Simulation summary

[HSE06 + one-dimensional multiphonon theory] 4H-SiC, Y-on-Si substitution, quasi-cubic Si site, spin moment 1 μB in charge state 0 and 0 μB in charge state -1 (remark: from an extrapolated curve; other routes probably dominate; such values missed their lab check badly, and real capture can be far faster): direct nonradiative multiphonon hole capture cross section at room temperature, initial charge state -1 = 9.1e-15 cm², direct nonradiative multiphonon hole capture cross section at T = 150 K, initial charge state -1 = 1.3e-14 cm², direct nonradiative multiphonon hole capture cross section at T = 450 K, initial charge state -1 = 8.6e-15 cm², nonradiative hole capture coefficient at room temperature, direct multiphonon emission, for a centre initially in charge state -1 = 8.3e-08 cm³/s, E_a(σ_p) near 300 K, q = -1 before capture = -0.01 eV
[HISS + one-dimensional multiphonon theory with HSE06 coupling] HfZrO4 (Pc), Sr-on-Hf substitution, spin-polarized, total moment 1 μB at charge state -1 and 0 μB at charge state -2 (remark: one charge is never the lowest (negative U); the host also self-traps holes; near or past the s-wave limit, so it only shows fast capture; such values missed their lab check badly, and real capture can be far faster): direct nonradiative multiphonon hole capture cross section at room temperature, initial charge state -2 = 1.7e-13 cm²